rhombohedral ordered Sc0.5Al0.5N in R-3m, point defect Zn(Al), on 1 of 8 sublattice sites; LDA (remark: doubtful: it includes the strain energy of another functional's geometry); substitution energy E_sub: 3.9 eV
alpha-lithium nitride, point defect C(N), doped at 1 in 8, biaxially strained by +1% in the (0001) plane; MACE-MPA-0 (machine-learned potential); substitution energy E_sub: 3.6 eV
θ-Al2Cu in I4/mcm, point defect Ni(Cu), on 1 of 8 sublattice sites; LDA; substitution energy E_sub: -1.0 eV